{"formula": "ZnBeGe₂N₄", "sg": "I-4", "case": "Li_{Be} center, chemical potentials set by the host's decomposition products", "xc": "r²SCAN with HSE06 band edges", "remark": "further charges may be stable", "E_form at the VBM (q = 0) [eV]": 2.30, "E_form at the VBM (q = -1) [eV]": 2.95}
{"formula": "CdZnS₂", "sg": "Pna2₁", "case": "S_{Cd} center", "xc": "r²SCAN with HSE06 band edges", "trap level Et − Ev (-/2-) [eV]": 1.82, "trap depth Ec − Et (-/2-) [eV]": 0.86}